Task: estimate the GGA-PBEsol result for a neutral In vacancy (4-fold site) in In3Au3PdSn2 (P3m1) (36-atom cell).
Answer: density of states within about 0.4 eV of the Fermi level 0.375 states/eV per atom

Q: What does MS1 give for Ag substituting for Ni in NiAl3 (Pnma) (1 in 8)?
A: The density of states within about 0.4 eV of the Fermi level is 0.276 states/eV per atom.